{"compound": "MoSe₂Te₂W", "space_group": "#156", "system": "neutral point defect V_Te (next to 3 Mo), 24-atom supercell, referenced to the pure elements", "method": "r2SCAN+rVV10", "formation energy [eV]": 2.6}